When ordered HgS0.25Se0.25Te0.5 (I-42m) (ε_[110] = +1.2%, uniaxial) is calculated with BEEF-vdW, the energy relative to the unstrained cell is 0.465 meV/atom and the uniaxial stress, positive in tension is 0.376 GPa.